Computed values

Compound & Symmetry & Method & Result \\
\hline
(VO)2P2O7 & Pbcn, No. 60 & r2SCAN & formation energy -2.48 eV/atom \\
Co2MnN3 & Imm2, No. 44 & r2SCAN & rigidity modulus 62 GPa; E-modulus 165 GPa \\
arsenopyrite-type RuAsS & - & HSE06 & net spin moment 0.00 μB/atom \\
Fe6GeAs & P-6m2, No. 187 & r2SCAN & average volume per atom 12.5 Å³/atom \\